* Li$_{5}$S$_{4}$Y [Immm]: harmonic phonons in HSE06 (as a correction to r²SCAN's) first moment of the normalized HSE06 phonon DOS 256 cm-1, harmonic ZPVE at the HSE06 level 47.6 meV atom⁻¹, minimum phonon frequency over cell-doubling q-points from HSE06 (negative values denote imaginary frequencies) 58 cm-1, highest phonon wavenumber from the HSE06 hybrid functional 461 cm-1, HSE06-calculated single-axis √⟨u²⟩ of Li at T = 0 K 0.0945 angstrom, HSE06-calculated mean force constant of the lithium sublattice 41.8 N/m
* O$_{5}$Sc$_{2}$Ti [Cmc2$_{1}$]: harmonic phonons in HSE06 (as a correction to r²SCAN's) first moment of the normalized HSE06 phonon DOS 391 cm-1, harmonic ZPVE at the HSE06 level 72.7 meV atom⁻¹, minimum phonon frequency over cell-doubling q-points from HSE06 (negative values denote imaginary frequencies) 76 cm-1, highest phonon wavenumber from the HSE06 hybrid functional 864 cm-1, HSE06-calculated single-axis √⟨u²⟩ of O at T = 0 K 0.0554 angstrom, HSE06-calculated mean force constant of the oxygen sublattice 217 N/m
* Ba$_{6}$O$_{8}$Zr [Fm$\bar{3}$m]: harmonic phonons in HSE06 (as a correction to r²SCAN's) first moment of the normalized HSE06 phonon DOS 211 cm-1, harmonic ZPVE at the HSE06 level 39.2 meV atom⁻¹, HSE06 frequency of the softest primitive-cell-doubling mode (negative values denote imaginary frequencies) 32.3 cm-1, highest phonon wavenumber from the HSE06 hybrid functional 554 cm-1
* copper(II) metavanadate [P$\bar{1}$]: harmonic phonons in HSE06 (with PBEsol+U's Born charges) first moment of the normalized HSE06 phonon DOS 417 cm-1, harmonic ZPVE at the HSE06 level 77.5 meV atom⁻¹, minimum phonon frequency over cell-doubling q-points from HSE06 (negative values denote imaginary frequencies) 43 cm-1, highest phonon wavenumber from the HSE06 hybrid functional 1073 cm-1, HSE06-calculated mean force constant of the oxygen sublattice 277 N/m, HSE06 oxygen phonon band center 457 cm-1